DFT results

ωB97M-V/C-PCM//B3LYP-D4 predicts that the aqueous cleavage of the Si-N bond of Si(OH)3-NH2 (a cluster model of silicon nitride) by F⁻ (6 further explicit waters, etchant at 1 mol/L, associative path) (remark: this method missed its lab check; the change with temperature is unreliable; ωB97M-V's Si-N barriers are far below those from measured etch rates) has a log10 of the per-bond transition state theory rate in s⁻¹ at 80 °C in 1 M etchant of 4.9. PBE0-D3(BJ)/SMD//B3LYP-D4 predicts that the aqueous In(OH)2(H2O)-NHIn(OH)2(H2O) + HF2⁻ reaction (In–N cleavage, InN cluster model) (3 further explicit waters, etchant at 1 mol/L, a path on which the metal first binds the new group) (remark: this method missed its lab check; the change with temperature is unreliable; the metal has fewer neighbors than in many solids, so may react far more easily than its film; the metal may hold too few waters; ωB97M-V's barriers on metals are below measured ones; forms with a further bridge, which can be much lower, were left out) has a log10 of the per-bond transition state theory rate in s⁻¹ at 80 °C in 1 M etchant of 3.6. r2SCAN-D4/SMD//B3LYP-D4 predicts that the B(OH)2-OSi(OH)3 + HF reaction in water (B–O cleavage, borosilicate glass cluster model) (6 further explicit waters, etchant at 1 mol/L, associative path) (remark: this method missed its lab check; the change with temperature is unreliable) has a log10 of the per-bond transition state theory rate in s⁻¹ at 80 °C in 1 M etchant of 6.3. r2SCAN-D4/SMD//B3LYP-D4 predicts that the aqueous cleavage of the Ti-N bond of Ti(OH)3-NHTi(OH)3 (a cluster model of the oxidised surface of a nitride of Ti) by two HF (3 further explicit waters, etchant at 1 mol/L, its parts already together, a path on which the metal first binds the new group) (remark: this method missed its lab check; the change with temperature is unreliable; the metal has fewer neighbors than in many solids, so may react far more easily than its film; the metal may hold too few waters; ωB97M-V's barriers on metals are below measured ones; forms with a further bridge, which can be much lower, were left out) has a log10 of the per-bond transition state theory rate in s⁻¹ at 80 °C with 1 M preformed etchant complex of 8.2.